Computed values

The (100) surface of half-Heusler MgCuSb (F-43m) was studied in r²SCAN, where its WF equals 4.00 eV. Within r²SCAN, the (1 0 0) facet of arsenopyrite-type FeAsSe (non-spin-polarized) is found to have a WF of 4.99 eV. The (0 2 1) facet of Tm2Rh3Ge5 (C2/c, monoclinic) was studied in r²SCAN, where its WF equals 3.57 eV. Within r²SCAN, the (10-16) facet of ordered Hf0.5Ti0.5N (P63/mmc, hexagonal) is found to have a WF of 3.39 eV. Within r²SCAN, the (1 0 1) facet of NbCoSi (Pnma, orthorhombic) (non-spin-polarized) is found to have a WF of 4.04 eV. The (110) surface of TiNiAu (P4/nmm) (no spin) was studied in r²SCAN+rVV10, where its WF equals 4.69 eV. Within r²SCAN, the (31-1) surface of Cr4ZrN5 (C2/m) is found to have a WF of 3.38 eV. Within r²SCAN, the (0001) facet of Zr19N20 (P-3m1, trigonal) is found to have a WF of 6.64 eV.